4H-CSi, gallium-on-carbon substitution (GaC), 4H polytype, hexagonal (h) C site, charge +2, 3 unpaired electrons / r2SCAN + T-matrix (remark: not checked against measurements; the defect's scattering is probably a little low; a charged defect's resonance can depend on the cell's size; leaves out scattering by the defect's spin or reorientation) / lowest phonon scattering resonance frequency (sharp or broad) from phase-shift analysis 4.2 THz
BN (F-43m, no. 216), phosphorus-on-boron substitution (PB), charge +1, 1 unpaired electron / r2SCAN + T-matrix (remark: not checked against measurements; the defect's scattering is probably a little low; a charged defect's resonance can depend on the cell's size; leaves out scattering by the defect's spin or reorientation) / lowest phonon scattering resonance frequency (sharp or broad) from phase-shift analysis 13 THz
baddeleyite (O2Zr), hydrogen-on-oxygen substitution (HO), threefold O site, charge -1 / HSE06 (partly with r2SCAN force constants) + T-matrix (remark: not checked against measurements; the defect's scattering is probably a little low; a charged defect's resonance can depend on the cell's size; the change in the bonds probably reaches beyond the atoms calculated; the host's anharmonic force constants fit less well than usual) / lowest phonon scattering resonance frequency (sharp or broad) from phase-shift analysis 6.6 THz
hexagonal GaN, vacancy on Ga's site, charge -3 / r2SCAN + T-matrix (remark: not checked against measurements; the defect's scattering is probably a little low; a charged defect's resonance can depend on the cell's size; a lower structure may have been missed; this charge state may not be the stable one) / lowest phonon scattering resonance frequency (sharp or broad) from phase-shift analysis 4.1 THz
B1 MgO, gold-on-magnesium substitution (AuMg), charge -1 / r2SCAN + T-matrix (remark: not checked against measurements; the defect's scattering is probably a little low; a charged defect's resonance can depend on the cell's size) / lowest phonon scattering resonance frequency (sharp or broad) from phase-shift analysis 1.8 THz
c-Si, boron interstitial (B(i)), charge -1 / r2SCAN + T-matrix (remark: not checked against measurements; rough, as its electronic state depends on the k-points) / lowest phonon scattering resonance frequency (sharp or broad) from phase-shift analysis 3.0 THz
cubic InP (F-43m, no. 216), titanium-on-indium substitution (TiIn), charge +1 / PBEsol (partly with r2SCAN force constants) + T-matrix (remark: not checked against measurements; the defect's scattering is probably a little low; a charged defect's resonance can depend on the cell's size) / lowest phonon scattering resonance frequency (sharp or broad) from phase-shift analysis 2.8 THz
zinc-blende AsIn (F-43m, no. 216), germanium-on-indium substitution (GeIn), charge +1 / HSE06 (partly with r2SCAN force constants) + T-matrix (remark: not checked against measurements; the defect's scattering is probably a little low; a charged defect's resonance can depend on the cell's size) / lowest phonon scattering resonance frequency (sharp or broad) from phase-shift analysis 2.5 THz
wurtzite AlN (P63mc, no. 186), manganese-on-aluminum substitution (MnAl), charge -1, 5 unpaired electrons / HSE06 (partly with r2SCAN force constants) + T-matrix (remark: not checked against measurements; the defect's scattering is probably a little low; a charged defect's resonance can depend on the cell's size; leaves out scattering by the defect's spin or reorientation) / lowest phonon scattering resonance frequency (sharp or broad) from phase-shift analysis 5.2 THz
diamond-cubic Ge (Fd-3m, no. 227), niobium substitutional (NbGe), charge +1, Nb relaxed off the site, like an interstitial beside a vacancy / HSE06 (partly with r2SCAN force constants) + T-matrix (remark: not checked against measurements; rough, as its electronic state depends on the k-points; the force constants are rough) / lowest phonon scattering resonance frequency (sharp or broad) from phase-shift analysis 1.8 THz
zinc-blende BP (F-43m, no. 216), molybdenum-on-boron substitution (MoB), charge -1 / r2SCAN + T-matrix (remark: not checked against measurements) / lowest phonon scattering resonance frequency (sharp or broad) from phase-shift analysis 4.1 THz
monoclinic HfO2 (P21/c, no. 14), sulfur-on-oxygen substitution (SO), threefold O site, neutral, S relaxed off the site / HSE06 (partly with r2SCAN force constants) + T-matrix (remark: not checked against measurements; the host's anharmonic force constants fit less well than usual) / lowest phonon scattering resonance frequency (sharp or broad) from phase-shift analysis 5.6 THz
sapphire (Al2O3), hafnium-on-aluminum substitution (HfAl), charge +1 / PBEsol (partly with r2SCAN force constants) + T-matrix (remark: not checked against measurements; the defect's scattering is probably a little low; a charged defect's resonance can depend on the cell's size) / lowest phonon scattering resonance frequency (sharp or broad) from phase-shift analysis 3.3 THz
cubic GaSb, chlorine-on-antimony substitution (ClSb), charge +2 / r2SCAN + T-matrix (remark: not checked against measurements; the defect's scattering is probably a little low; a charged defect's resonance can depend on the cell's size; rough, as an atom is too loosely held to be harmonic) / lowest phonon scattering resonance frequency (sharp or broad) from phase-shift analysis 0.97 THz
bromellite (BeO), phosphorus-on-beryllium substitution (PBe), charge +1 / PBEsol (partly with r2SCAN force constants) + T-matrix (remark: not checked against measurements; the defect's scattering is probably a little low; a charged defect's resonance can depend on the cell's size; from a small supercell, whose images affect the defect strongly; rough, as an atom is too loosely held to be harmonic) / lowest phonon scattering resonance frequency (sharp or broad) from phase-shift analysis 2.0 THz
beta-N4Si3, rhodium-on-silicon substitution (RhSi), charge +1 / PBEsol (partly with r2SCAN force constants) + T-matrix (remark: not checked against measurements; the defect's scattering is probably a little low; a charged defect's resonance can depend on the cell's size; this method makes the pure crystal's conductivity far too high) / lowest phonon scattering resonance frequency (sharp or broad) from phase-shift analysis 3.4 THz
ZnInGaO4 (R3m), vacancy on In's site, ordered model, charge -3 / PBEsol (partly with r2SCAN force constants) + T-matrix (remark: not checked against measurements; the defect's scattering is probably a little low; a charged defect's resonance can depend on the cell's size; the real, disordered material conducts heat much less well; a lower structure may have been missed; this charge state may not be the stable one) / lowest phonon scattering resonance frequency (sharp or broad) from phase-shift analysis 2.9 THz
zinc-blende AlAs, carbon-on-aluminum substitution (CAl), charge +1 / HSE06 (partly with r2SCAN force constants) + T-matrix (remark: not checked against measurements; the defect's scattering is probably a little low; a charged defect's resonance can depend on the cell's size) / lowest phonon scattering resonance frequency (sharp or broad) from phase-shift analysis 4.5 THz
zinc-blende AlSb, vacancy on Al's site, charge -3 / PBEsol (partly with r2SCAN force constants) + T-matrix (remark: not checked against measurements; the defect's scattering is probably a little low; a charged defect's resonance can depend on the cell's size; the change in the bonds probably reaches beyond the atoms calculated; from a small supercell, whose images affect the defect strongly; a lower structure may have been missed; this charge state may not be the stable one) / lowest phonon scattering resonance frequency (sharp or broad) from phase-shift analysis 2.7 THz
C (Fd-3m), Cu on C's site, charge -1, 2 unpaired electrons / HSE06 (partly with r2SCAN force constants) + T-matrix (remark: not checked against measurements; leaves out scattering by the defect's spin or reorientation; rough, as its spin state depends on the k-points) / lowest phonon scattering resonance frequency (sharp or broad) from phase-shift analysis 6.3 THz
β-Ga2O3, sodium-on-gallium substitution (NaGa), octahedral Ga site, charge -2 / HSE06 (partly with r2SCAN force constants) + T-matrix (remark: not checked against measurements; the defect's scattering is probably a little low; a charged defect's resonance can depend on the cell's size) / lowest phonon scattering resonance frequency (sharp or broad) from phase-shift analysis 5.3 THz
zinc-blende GaP (F-43m), Y on Ga's site, neutral / HSE06 (partly with r2SCAN force constants) + T-matrix (remark: not checked against measurements; from a small supercell, whose images affect the defect strongly) / lowest phonon scattering resonance frequency (sharp or broad) from phase-shift analysis 1.9 THz
zinc-blende AsGa, phosphorus-on-gallium substitution (PGa), charge +1, 1 unpaired electron / HSE06 (partly with r2SCAN force constants) + T-matrix (remark: not checked against measurements; the defect's scattering is probably a little low; a charged defect's resonance can depend on the cell's size; leaves out scattering by the defect's spin or reorientation; from a small supercell, whose images affect the defect strongly) / lowest phonon scattering resonance frequency (sharp or broad) from phase-shift analysis 1.4 THz
bixbyite In2O3 (Ia-3, no. 206), vacancy on In's site, C2-symmetric In site, charge -3 / r2SCAN + T-matrix (remark: not checked against measurements; the defect's scattering is probably a little low; a charged defect's resonance can depend on the cell's size; the change in the bonds probably reaches beyond the atoms calculated; a lower structure may have been missed; this charge state may not be the stable one) / lowest phonon scattering resonance frequency (sharp or broad) from phase-shift analysis 3.9 THz